| Compound | Symmetry | Case | Functional | net spin magnetization integrated over the cell [μB] | Maximum local spin moment [μB] |
|---|---|---|---|---|---|
| Sn3Si3N8 | C2 | neutral N vacancy (site 3 of 4), 28 atoms/cell | r2SCAN meta-GGA | 1 | 0.169 |